{"formula": "La2Cr2CSi2", "sg": "I4/mmm", "case": "(100) surface, 6.0 Å film", "xc": "HSE06", "remark": "doubtful: it includes the strain energy of another functional's geometry", "E_surf [J m⁻²]": 0.83}
{"formula": "Cu8Si", "sg": "I4/mmm", "case": "(100) surface, 15.0 Å film", "xc": "HSE06", "work function Φ [eV]": 4.16}
{"formula": "Ag3ZnIn8", "case": "(111) film, about 11 Å thick, with Sn for the outermost In", "xc": "r²SCAN", "theoretical bandgap energy [eV]": 0.00}
{"formula": "Hf2CSi", "sg": "P63/mmc", "case": "neutral Hf interstitial, 32-atom cell, from the pure elements", "xc": "SOGGA", "remark": "doubtful: it includes the strain energy of another functional's geometry", "formation energy E_f [eV]": 1.62}
{"formula": "NaLaTl2I6", "sg": "#146", "case": "Li_Na, 1 in 4", "xc": "r2SCAN+rVV10", "energy of substitution [eV]": 0.22}
{"formula": "GeSi7", "sg": "R3m", "case": "Al substituting for Si (site 12 of 14), 1 in 42", "xc": "HSE06", "theoretical HOMO-LUMO gap [eV]": 0.000}
{"formula": "Zr2PS2", "sg": "R-3m", "xc": "BEEF-vdW", "density of states within about 0.4 eV of the Fermi energy [states/eV per atom]": 0.348}
{"formula": "Y2ScN3", "sg": "#71", "xc": "HSE06", "lattice constant a [Å]": 3.357, "lattice constant b [Å]": 4.778, "lattice constant c [Å]": 10.09, "calculated density [g cm⁻³]": 5.433, "average distance from each atom to its closest neighbor [Å]": 2.340, "minimum interatomic distance [Å]": 2.313}
{"formula": "SrNiGe3", "sg": "#107", "xc": "HSE06", "density of states within about 0.2 eV of the Fermi energy [states/eV per atom]": 0.278}
{"formula": "ScBi3O6", "sg": "#14", "case": "Hf_Bi (6-fold site), 1 in 12", "xc": "PBEsol", "total spin magnetic moment of the cell [μB]": 1, "maximum site-projected spin moment [μB]": 0.194}
{"formula": "Mg9Zr3Zn2Cu22", "sg": "#8", "case": "close pair", "xc": "HSE06", "density of states within about 0.4 eV of the Fermi energy [states/eV per atom]": 0.332}
{"formula": "Ba2CaPt7B2", "sg": "#12", "case": "V_B^{0}, 36-atom cell", "xc": "r²SCAN", "average nearest-neighbor outward relaxation at the defect site [Å]": -0.005, "maximum change in position of a host atom [Å]": 0.141}
{"formula": "RbTlS", "sg": "#160", "case": "Na_Rb, 1 in 12", "xc": "HSE06", "theoretical largest E_g near the Fermi energy [eV]": 2.107, "theoretical HOMO-LUMO gap [eV]": 2.107}
{"formula": "Cd3SSeTe", "sg": "#6", "case": "V_Se^{0} (site 2 of 2), 24-atom cell", "xc": "DD-RSH-CAM", "theoretical largest E_g near the Fermi energy [eV]": 1.932, "theoretical HOMO-LUMO gap [eV]": 1.932}
{"formula": "CdZn5S2Se4", "sg": "P1", "case": "Ag substituting for Zn (site 5 of 5), 1 in 10", "xc": "DD-RSH-CAM", "theoretical largest E_g near the Fermi energy [eV]": 2.229, "theoretical HOMO-LUMO gap [eV]": 0.000}
{"formula": "TiMnCoPt", "sg": "#216", "case": "Hf_Ti, 1 in 8", "xc": "r²SCAN", "remark": "doubtful: it includes the strain energy of another functional's geometry", "energy of substitution [eV]": -0.10}
{"formula": "BaMg2AgGa", "sg": "#107", "case": "Ga_Ag^{0}, 25-atom cell, from the pure elements", "xc": "HSE06", "remark": "doubtful: it includes the strain energy of another functional's geometry", "formation energy E_f [eV]": -0.51}
{"formula": "WMoSSe3", "case": "neutral Se vacancy (site 1 of 3) in a sheet, 36-atom cell", "xc": "HISS", "remark": "doubtful", "electron affinity χ [eV]": 4.42}
{"formula": "Ca4MgTe5(11-20) surface", "sg": "#166", "case": "8.8 Å film", "xc": "PBEsol", "theoretical minimum vertical band gap [eV]": 1.733}
{"formula": "Ti3IrPdIn3", "sg": "P-6", "case": "Mn substituting for Ti, 1 in 9", "xc": "PBEsol", "density of states within about 0.4 eV of the Fermi energy [states/eV per atom]": 0.728, "spin polarization near E_F [%]": 1.20, "total spin magnetic moment of the cell [μB]": 3.864, "maximum site-projected spin moment [μB]": 3.622}
{"formula": "Pt5Ga3", "sg": "Pbam", "xc": "PBEsol", "formation enthalpy [eV per atom]": -0.58}
{"formula": "WTi2O6", "sg": "#21", "case": "Nb_W, 1 in 4", "xc": "optB88-vdW", "remark": "doubtful: it includes the strain energy of another functional's geometry", "energy of substitution [eV]": -3.02}
{"formula": "In3Se4", "sg": "#166", "case": "Hf_In (6-fold site), 1 in 12", "xc": "r2SCAN+D3(BJ)", "density of states within about 0.4 eV of the Fermi energy [states/eV per atom]": 0.321}
{"formula": "antiperovskite Sc3InN", "case": "Li_In, 1 in 8", "xc": "r²SCAN", "energy of substitution [eV]": 2.28}
{"formula": "MnCoGe(010) surface", "sg": "#62", "case": "5.6 Å film", "xc": "HSEsol", "remark": "doubtful: it includes the strain energy of another functional's geometry", "E_surf [J m⁻²]": 1.44}
{"formula": "In2GaN3", "sg": "#146", "case": "V_Ga^{0} (site 2 of 2), 24-atom cell", "xc": "r²SCAN", "total spin magnetic moment of the cell [μB]": 2.966, "maximum site-projected spin moment [μB]": 0.675}
{"formula": "In3GaAl3P7", "sg": "#8", "case": "V_P^{0} (site 1 of 7), 42-atom cell", "xc": "GAM", "maximum site-projected spin moment [μB]": 0.075}
{"formula": "CuIrPt2Ni4Al8", "sg": "C2/m", "xc": "r²SCAN", "calculated density [g cm⁻³]": 8.852, "average distance from each atom to its closest neighbor [Å]": 2.516, "lattice constant a [Å]": 13.87, "lattice constant b [Å]": 4.174, "lattice constant c [Å]": 7.220, "conventional-cell β [°]": 100.0}
{"formula": "A15 Nb3Ir", "case": "Mn_Nb, 1 in 24", "xc": "BEEF-vdW", "remark": "doubtful", "total spin magnetic moment of the cell [μB]": 2.102}
{"formula": "La2NiCuGe4", "sg": "#5", "case": "Pb_Ge (site 2 of 4), 1 in 16", "xc": "GAM", "density of states within about 0.4 eV of the Fermi energy [states/eV per atom]": 0.426}
{"formula": "Zr5S2Se8", "sg": "P-1", "case": "Sb substituting for S, 1 in 4", "xc": "LDA", "remark": "doubtful: it includes the strain energy of another functional's geometry", "energy of substitution [eV]": 2.80}
{"formula": "Rb2CuAuCl6(100) surface", "sg": "#139", "case": "10.5 Å film", "xc": "LDA", "theoretical bandgap energy [eV]": 0.65}